TlTaF6 in #149 by r2SCAN meta-GGA -> magnetization M 0.00 μB per atom
Ca2Cu3Mn3O12 in #2 by r2SCAN+U (remark: the magnetic order is undecided) -> magnetization M 0.20 μB per atom
LiPO3 in #20 by r2SCAN0 -> magnetization M 0.00 μB per atom
Li2Pt2Ga3Sn in #160 by r2SCAN meta-GGA -> magnetization M 0.00 μB per atom
Cr2NiPt in #139 by GGA-PBE -> magnetization M 0.00 μB per atom
BaMn2Ge2 in #139 by GGA-PBE -> magnetization M 0.00 μB per atom
B2S2O9 in #5 by GGA-PBE -> magnetization M 0.00 μB per atom
Ti5BiSb4 in #164 by r2SCAN meta-GGA -> magnetization M 0.00 μB per atom
Fe5B in #63 by r2SCAN meta-GGA -> magnetization M 2.06 μB per atom
AcCuSn in #187 by r2SCAN meta-GGA -> magnetization M 0.00 μB per atom
KLaCu2As2 in #164 by DFT-LDA -> magnetization M 0.00 μB per atom
CdFeO3 in #8 by r2SCAN meta-GGA -> magnetization M 0.00 μB per atom
Pb2VO2F5 in P-1 by GGA-PBE -> magnetization M 0.00 μB per atom
Sc4RhPt6Ga6 in Im-3m by r2SCAN meta-GGA -> magnetization M 0.00 μB per atom
KCuCoSe2 in #66 by r2SCAN meta-GGA -> magnetization M 0.00 μB per atom
VF3 in #167 by HSE06+D3 -> magnetization M 0.00 μB per atom
Rb2S2 in Immm by HSEsol -> magnetization M 0.00 μB per atom
LiSi2N3 in #169 by r2SCAN meta-GGA -> magnetization M 0.00 μB per atom
CsAuF4 in #71 by r2SCAN meta-GGA -> magnetization M 0.00 μB per atom
KSnS3 in #2 by r2SCAN+rVV10 -> magnetization M 0.00 μB per atom
Ti2Ni2GeSi in Pmc21 by r2SCAN meta-GGA -> magnetization M 0.00 μB per atom
In6W5O24 in P2 by r2SCAN meta-GGA -> magnetization M 0.00 μB per atom
Ba3La2As4 in #193 by r2SCAN meta-GGA -> magnetization M 0.00 μB per atom
EuAlF5 in #15 by GGA-PBE -> magnetization M 1.00 μB per atom